F-substituted AlN(0001) (3.0 N per nm² → 3 F each, F/Al_top = 3/4), A = 1.00 nm² per surface cell by r2SCAN+rVV10 (remark: a rebuilt layer, which a real surface needn't reach; the polar slab has an unscreened field) => mean Bader atomic charge q$_{B}$ of added F bonded to 2 neighboring Al, one or more of them over 0.6 Å higher than the F -0.92 e, mean fluorine–aluminum bond length for added fluorine that is 2-fold coordinated by aluminum and sits over 0.6 Å below at least one of those atoms 1.842 Å
originally adsorbate-free Si(111) in the (2×2) adatom/rest-atom reconstruction, with 15.6 F nm⁻² added by adsorption, A = 1.53 nm² per surface cell by r2SCAN+rVV10 (remark: a rebuilt layer, which a real surface needn't reach) => mean net atomic charge (Bader) of added F with 1 Si neighbors -0.86 e, d_F-Si (avg.), added F bound to 1 Si 1.579 Å
initially bare rutile SnO2(110), after replacing 2.3 O per nm² by 2 Br each, 1.29 nm² cell by r2SCAN+rVV10 (remark: sensitive to the slab's thickness) => mean net atomic charge (Bader) of added Br with 2 Sn neighbors -0.46 e, d_Br-Sn (avg.), added Br bound to 2 Sn 2.631 Å
6.3 O per nm² adsorbed on Ge(100)-(2×1) with both atoms of every dimer singly capped by H, A = 1.28 nm² per surface cell by r2SCAN+rVV10 (remark: a rebuilt layer, which a real surface needn't reach) => mean atomic charge (Bader) of added O coordinated by 1 Ge and 1 H atoms -1.22 e, mean r_O–Ge for added O bound to 1 Ge and 1 H 1.779 Å, avg. O–H bond length, added O coordinated by 1 Ge and 1 H atoms 0.970 Å
I-adsorbed TiN(100) (θ = 11.2 I/nm², initially adsorbate-free surface), A = 0.71 nm² per surface cell by r2SCAN+rVV10 (remark: a rebuilt layer, which a real surface needn't reach) => mean net atomic charge (Bader) of added I with 1 Ti neighbors -0.38 e, d_I-Ti (avg.), added I bound to 1 Ti 2.615 Å
H-passivated 4H-SiC(0001), one H on each outermost Si, after 6.1 HCl per nm² have been taken up, A = 0.98 nm² per surface cell by r2SCAN+rVV10 (remark: a rebuilt layer, which a real surface needn't reach; on the hexagonally stacked one of this polytype's two terraces) => mean net atomic charge (Bader) of added H with 1 Si neighbors -0.71 e, d_H-Si (avg.), added H bound to 1 Si 1.474 Å
originally bare m-WO$_{3}$(001) slab with 5.5 S atoms/nm² substituted on O sites, A = 1.08 nm² per surface cell by r2SCAN+rVV10 => mean net atomic charge (Bader) of added S with 1 W neighbors -0.52 e, d_S-W (avg.), added S bound to 1 W 2.122 Å
fluorinated (0001)-oriented α-phase Al$_{2}$O$_{3}$ with 15.3 bridging F nm⁻², loaded with 2.9 HF nm⁻², A = 1.37 nm² per surface cell by r2SCAN+rVV10 (remark: a rebuilt layer, which a real surface needn't reach) => mean net atomic charge (Bader) of added F with 2 Al neighbors -0.90 e, d_F-Al (avg.), added F bound to 2 Al 1.829 Å
initially bare α-MoO3(010), after adsorbing 5.4 HCl per nm², 1.29 nm² cell by r2SCAN+rVV10 (remark: a rebuilt layer, which a real surface needn't reach; the slab may be too thin) => mean net atomic charge (Bader) of added Cl with 1 Mo neighbors -0.45 e, d_Cl-Mo (avg.), added Cl bound to 1 Mo 2.268 Å
I-adsorbed ZrN(100) (θ = 9.5 I/nm², initially adsorbate-free surface), A = 0.84 nm² per surface cell by r2SCAN+rVV10 => mean net atomic charge (Bader) of added I with 2 Zr neighbors -0.45 e, d_I-Zr (avg.), added I bound to 2 Zr 2.911 Å
surface formed by adsorbing HBr on bare GaN(10$\bar{1}$0) at an areal density of 6.1 nm⁻², A = 0.99 nm² per surface cell by r2SCAN+rVV10 => mean net atomic charge (Bader) of added Br with 1 Ga neighbors -0.54 e, d_Br-Ga (avg.), added Br bound to 1 Ga 2.314 Å
HCl/anatase-TiO$_{2}$(001) (coverage 5.5 nm⁻², clean starting surface), A = 1.28 nm² per surface cell by r2SCAN+rVV10 (remark: a rebuilt layer, which a real surface needn't reach; the starting surface has a lower form) => mean net atomic charge (Bader) of added H with 1 O neighbors 0.63 e, d_H-O (avg.), added H bound to 1 O 0.981 Å
fluorinated monoclinic ZrO2(001), with 7.5 bridging F per nm², after replacing 1.9 O per nm² by 2 F each, 1.07 nm² cell by r2SCAN+rVV10 (remark: a rebuilt layer, which a real surface needn't reach) => mean net atomic charge (Bader) of added F with 1 Zr neighbors -0.67 e, d_F-Zr (avg.), added F bound to 1 Zr 1.901 Å
tetragonal SrTiO$_{3}$(001) (SrO termination), clean at the outset, carrying 9.9 adsorbed HCl per nm², A = 1.21 nm² per surface cell by r2SCAN+rVV10 (remark: a rebuilt layer, which a real surface needn't reach) => mean net atomic charge (Bader) of added H with 1 O neighbors 0.58 e, d_H-O (avg.), added H bound to 1 O 0.970 Å